Computed values

| Crystal | Symmetry | Case | Theory | Bond distance r_Ga–Sb (bond with the largest elongation, ε$_{tensile}$ = 12.5%) [Å] | Bond distance r_Ga–Sb (bond with the largest elongation, ε$_{tensile}$ = 15%) [Å] | Bond distance r_Ga–Sb (bond with the largest elongation, ε$_{tensile}$ = 17.5%) [Å] | Bond distance r_Ga–Sb (bond with the largest elongation, ε$_{tensile}$ = 20%) [Å] | Bond distance r_Ga–Sb (bond with the largest elongation, ε$_{tensile}$ = 22.5%) [Å] | Bond distance r_Ga–Sb (bond with the largest elongation, ε$_{tensile}$ = 25%) [Å] |
|---|---|---|---|---|---|---|---|---|---|
| gallium(III) antimonide | F$\bar{4}$3m | [111] tensile test at a constant confining pressure of 8 GPa, other stresses relaxed, stress and strain measured from the hydrostatically compressed state | r²SCAN | 2.738 | 2.789 | 2.839 | 2.874 | 2.916 | 2.937 |